thermal ALD of iridium films on Ir(211) from Ir(CH₂CHCH₂)(CO)₃, with HCOOH as the second reactant, doses: 10 Pa for 2 s then 100 Pa for 10 s, with 5 s purges by a mean-field microkinetic model on RPBE//rev-vdW-DF2 (worse than guessing on published processes) (remark: this model missed its lab check; every site acts as a step edge in the model; the precursor already loosens a ligand as it lands; the model has no sink for the precursor's carbon, so any that stays limits growth; no growth of Ir, with solid C favoured; that may be false, as this functional puts deposition too far uphill; not yet steady; a gap in growth may be false, as a full layer can jam in the model) -> net Ir growth per cycle (200 °C) 0.078 atoms/nm²
two-step thermal ALD of IrSi on the Si termination of IrSi(011) (axis convention b < a < c) with the (C5H5)Ir(CO)2 half-cycle followed by the SiH₃N(CH₃)₂ half-cycle, doses: 10 Pa for 2 s then 100 Pa for 10 s, with 5 s purges by a mean-field microkinetic model on optB88-vdW//rev-vdW-DF2 (worse than guessing on published processes) (remark: this model missed its lab check; growth from the precursor alone may be false; the precursor already loosens a ligand as it lands; the model has no sink for the precursor's carbon, so any that stays limits growth; no growth of IrSi, with solid SiC favoured; that may be false, as this functional puts deposition too far uphill; not yet steady) -> net Ir growth per cycle (100 °C) 0.00 atoms/nm², net Si growth per cycle (100 °C) 0.00 atoms/nm²